DFT results

C on an interstitial site of the asymmetric 53° grain boundary (12,-10,-2,3)/(-4,-6,10,13) of hcp Ru, stability rank 1 (of 123 sites, from the most stable down) by ML interatomic potential, 0.77 solute atoms per nm² of area by DFT-PBEsol (remark: not checked against measurements) → segregation energy from its most stable site in bulk Ru (negative if bound) -1.64 eV